First-principles data

Crystal, Symmetry, Method, Density [g/cm³], Energy above competing phases [meV/atom], Cohesive energy [eV/atom]
Cs2CaH4, #139, r2SCAN, 3.15, -5, 2.28